DFT results

tetragonal Am₂GeMoO₈ (I4̄) by r2SCAN => valence band effective density of states Nv at 300 K 7.4e+20 cm^-3, ΔE to next VB (same spin) 0.00 eV, absolute energy difference between the majority- and minority-spin VBMs 1.85 eV